formula  symmetry  method  result
MnO(SO4)  Pnma  r2SCAN+U  magnitude of the S quadrupole coupling constant 2.21 MHz; highest NQR transition frequency for S 1.16 MHz
SbS6IF6  P2/c  r2SCAN+rVV10  magnitude of the I quadrupole coupling constant 2586 MHz; highest NQR transition frequency for I 776 MHz
MgCu2Zn2  R-3m  DFT-r2SCAN  magnitude of the Cu quadrupole coupling constant 7.68 MHz; highest NQR transition frequency for Cu 3.84 MHz; zz component of the Zn electric-field-gradient tensor in its principal axis system 0.79 ×10²¹ V/m²; EFG asymmetry (Zn) 0.00; magnitude of the Zn quadrupole coupling constant 2.32 MHz; highest NQR transition frequency for Zn 0.696 MHz
LaRu2GeN  Cmcm  DFT-r2SCAN  magnitude of the Ru quadrupole coupling constant 66.2 MHz; highest NQR transition frequency for Ru 17.8 MHz; zz component of the Ge electric-field-gradient tensor in its principal axis system 2.88 ×10²¹ V/m²; EFG asymmetry (Ge) 0.54; magnitude of the Ge quadrupole coupling constant 13.6 MHz; highest NQR transition frequency for Ge 2.22 MHz
Ba2LaMoO6  P21/c  r2SCAN+U  magnitude of the La quadrupole coupling constant 40.4 MHz; highest NQR transition frequency for La 8.53 MHz; zz component of the Mo electric-field-gradient tensor in its principal axis system 7.82 ×10²¹ V/m²; EFG asymmetry (Mo) 0.27; magnitude of the Mo quadrupole coupling constant 4.16 MHz; highest NQR transition frequency for Mo 1.23 MHz
SrMg2As2  P-3m1  r2SCAN+rVV10  magnitude of the Mg quadrupole coupling constant 0.767 MHz; highest NQR transition frequency for Mg 0.230 MHz; zz component of the As electric-field-gradient tensor in its principal axis system 0.32 ×10²¹ V/m²; EFG asymmetry (As) 0.00; magnitude of the As quadrupole coupling constant 2.41 MHz; highest NQR transition frequency for As 1.21 MHz
Cs2GeP2  Ibam  r2SCAN+rVV10  magnitude of the Ge quadrupole coupling constant 7.78 MHz; highest NQR transition frequency for Ge 1.28 MHz; zz component of the P electric-field-gradient tensor in its principal axis system -8.62 ×10²¹ V/m²; EFG asymmetry (P) 0.89
AlCrW2O8  P2/c  r2SCAN+U  magnitude of the Cr quadrupole coupling constant 9.02 MHz; highest NQR transition frequency for Cr 4.59 MHz; zz component of the W electric-field-gradient tensor in its principal axis system 10.7 ×10²¹ V/m²; EFG asymmetry (W) 0.30
MgIrNbO6  P42nm  DFT-r2SCAN  magnitude of the Nb quadrupole coupling constant 54.3 MHz; highest NQR transition frequency for Nb 8.85 MHz
LaMoO4  Cmcm  r2SCAN+U  magnitude of the Mo quadrupole coupling constant 6.79 MHz; highest NQR transition frequency for Mo 1.83 MHz
Cs2Al2Si3S10  Fdd2  r2SCAN+rVV10  magnitude of the Al quadrupole coupling constant 3.58 MHz; highest NQR transition frequency for Al 1.02 MHz
CaNiCu  Imma  DFT-r2SCAN  magnitude of the Ni quadrupole coupling constant 12.8 MHz; highest NQR transition frequency for Ni 6.45 MHz; zz component of the Cu electric-field-gradient tensor in its principal axis system -5.45 ×10²¹ V/m²; EFG asymmetry (Cu) 0.22; magnitude of the Cu quadrupole coupling constant 29.0 MHz; highest NQR transition frequency for Cu 14.6 MHz
NH4GdP4O12  C2/c  DFT-r2SCAN  magnitude of the Gd quadrupole coupling constant 145 MHz; highest NQR transition frequency for Gd 83.1 MHz
Li4GaSbO6  C2  DFT-r2SCAN  magnitude of the Sb quadrupole coupling constant 29.9 MHz; highest NQR transition frequency for Sb 7.97 MHz
CaScGa2  P4/mmm  DFT-r2SCAN  magnitude of the Sc quadrupole coupling constant 12.8 MHz; highest NQR transition frequency for Sc 2.75 MHz; zz component of the Ga electric-field-gradient tensor in its principal axis system 0.64 ×10²¹ V/m²; EFG asymmetry (Ga) 0.00; magnitude of the Ga quadrupole coupling constant 2.65 MHz; highest NQR transition frequency for Ga 1.33 MHz
AuSb2As  R-3m  DFT-r2SCAN  magnitude of the As quadrupole coupling constant 4.61 MHz; highest NQR transition frequency for As 2.30 MHz
BaPd9Ge2  I4_1/amd  DFT-r2SCAN  magnitude of the Ge quadrupole coupling constant 34.9 MHz; highest NQR transition frequency for Ge 5.73 MHz
La2Rh3Ir2B4  Fmmm  DFT-r2SCAN  magnitude of the B quadrupole coupling constant 0.752 MHz; highest NQR transition frequency for B 0.391 MHz
LaHf2Zn9  R-3m  DFT-r2SCAN  magnitude of the Hf quadrupole coupling constant 518 MHz; highest NQR transition frequency for Hf 111 MHz
ScAg3Zn4  P4/mmm  DFT-r2SCAN  magnitude of the Zn quadrupole coupling constant 2.79 MHz; highest NQR transition frequency for Zn 0.813 MHz
LaTiN2  P4/nmm  DFT-r2SCAN  magnitude of the Ti quadrupole coupling constant 11.1 MHz; highest NQR transition frequency for Ti 2.38 MHz
BaPt5Ge2  Immm  DFT-r2SCAN  magnitude of the Ge quadrupole coupling constant 44.5 MHz; highest NQR transition frequency for Ge 7.40 MHz
CoCrS2  P-4m2  r2SCAN+rVV10  magnitude of the Cr quadrupole coupling constant 11.1 MHz; highest NQR transition frequency for Cr 5.55 MHz; zz component of the S electric-field-gradient tensor in its principal axis system 3.63 ×10²¹ V/m²; EFG asymmetry (S) 0.93; magnitude of the S quadrupole coupling constant 6.09 MHz; highest NQR transition frequency for S 3.45 MHz
C6H10N2Na2O10S2Zn  P2_1/c  r2SCAN+rVV10  magnitude of the Zn quadrupole coupling constant 16.2 MHz; highest NQR transition frequency for Zn 4.34 MHz; zz component of the N electric-field-gradient tensor in its principal axis system -7.00 ×10²¹ V/m²; EFG asymmetry (N) 0.48; magnitude of the N quadrupole coupling constant 3.46 MHz; highest NQR transition frequency for N 3.01 MHz